DFT results

a-Se-Sb (45 at.% Sb, balance Se) by r2SCAN with HSE06's shift (remark: a learned potential made the glass) => n(1550 nm) 3.527
a-Si₂N₂O, carbon replacing oxygen (C_O) by HSE06 hybrid DFT (remark: this method missed its lab check in oxides; a learned potential made the glass; only 3 of 6 sites gave a value) => standard deviation of the vertical 0 → +1 trap level above the valence band edge, taken over sites 0.69 eV